First-principles data

Within PBE, PbFe2ZrO6 (space group R3) (+1% uniaxial strain parallel to [0001]) (remark: doubtful) is found to have a hole effective mass mh* harmonically averaged over directions of 1.786 m_e. Within GFN1-xTB (tight binding), W4S3Se5 (space group P3m1) is found to have a hole effective mass mh* harmonically averaged over directions of 0.727 m_e. smithsonite (zinc carbonate) (space group R-3c) was studied in r2SCAN, where its hole effective mass mh* harmonically averaged over directions equals 1.661 m_e. ordered W0.5Mo0.5O2 (space group P-6m2) (ε_biax = -3% in the (0001) plane, all other strains zero) was studied in MS2, where its hole effective mass mh* harmonically averaged over directions equals 0.546 m_e. Within PBE+D3, ordered LiGa0.5Al0.5O2 (space group C2/m) (+2% biaxial strain parallel to (001)) (remark: doubtful) is found to have a hole effective mass mh* harmonically averaged over directions of 1.223 m_e. monoclinic lithium zirconate was studied in LDA (remark: doubtful), where its hole effective mass mh* harmonically averaged over directions equals 1.311 m_e. Pb2TiHfO6 (space group Amm2) (at 3 GPa) was studied in PBE, where its hole effective mass mh* harmonically averaged over directions equals 0.523 m_e. BeZnSnGeP4 (space group I-4) (+2.25% shear strain between [001] and [110]) was studied in LDA, where its hole effective mass mh* harmonically averaged over directions equals 0.221 m_e. SnSiO4 (space group Cmmm) (+1.5% biaxial strain in the (010) plane, other dimensions held) was studied in r2SCAN+rVV10, where its hole effective mass mh* harmonically averaged over directions equals 1.363 m_e, its strain energy per atom equals 10.29 meV/atom and its mean biaxial stress (tension positive) equals 11.23 GPa. Within PBE, AlBN2 (space group P-4m2) (+2% biaxial strain parallel to (110)) is found to have a hole effective mass mh* harmonically averaged over directions of 0.677 m_e, a strain energy per atom of 8.838 meV/atom and a mean biaxial stress (tension positive) of 8.536 GPa. ordered Al0.5In0.5N (space group R-3m) was studied in rev-vdW-DF2 (remark: doubtful), where its hole effective mass mh* harmonically averaged over directions equals 0.644 m_e. Within PBEsol, Mg3Zn4S3Se4 (space group Imm2) (-1.5% biaxial strain parallel to (001)) is found to have a hole effective mass mh* harmonically averaged over directions of 0.442 m_e, a strain energy per atom of 2.284 meV/atom and a mean biaxial stress (tension positive) of -1.054 GPa.